Within r2SCAN+rVV10, MgCoS₂ (Pna2₁) is found to have a computed band gap of 1.51 eV.
Within r²SCAN, KGd₄H₃Br₈ (P6̄m2) is found to have a bulk modulus of 17 GPa.
Within HSE06 with independent particles, at long wavelengths, Ba2ZrTiO6 (Fm-3m) (wavelength: 589) is found to have a long-wavelength refractive index (HSE06-IPA) of 2.10 and a long-wavelength birefringence in the independent-particle approximation with HSE06 bands of 0.000.
Within r2SCAN+U, SrCuCrF₆ (P2₁) (remark: the magnetic order is undecided) is found to have a maximum magnetic moment on an individual atom of 2.37 Bohr magnetons, a μ0M of 0.00 T and an energy of the lowest non-ferromagnetic order relative to the ferromagnetic state of -2 meV per magnetic atom.
rhodium vanadate (RhVO₄) (I4₁md) was studied in r²SCAN, where its magnetization M equals 0.00 μB per atom.
TiFe₂Ni₄Zn₂Al₃ (P3̄m1) (double counting: fixed, bands: pbesol, kelvin: 600) was studied in PBEsol+DMFT at 600 K with a fixed double counting, paramagnetic, where its paramagnetic DMFT band gap equals 0.0 eV, its effective mass enhancement from dynamical mean-field theory equals 1.42, its Sommerfeld coefficient γ per formula unit from DMFT equals 33.2 mJ/(mol K²), its largest long-lived local moment along one axis in paramagnetic DMFT equals 0.43 Bohr magnetons and its largest DMFT instantaneous local moment m_inst along the spin quantisation axis equals 1.73 Bohr magnetons.
Ca₂RuNbO₇ (Ima2) was studied in r²SCAN, where its maximal altermagnetic spin-splitting energy equals 0.27 eV, its average altermagnetic spin splitting equals 0.044 eV and its energy of the lowest non-altermagnetic order relative to the lowest altermagnetic order equals 4.9 meV per magnetic atom.
YBiIn₂O₆ (Pbcm) was studied in r2SCAN+rVV10, where its enthalpy of formation equals -2.26 eV per atom.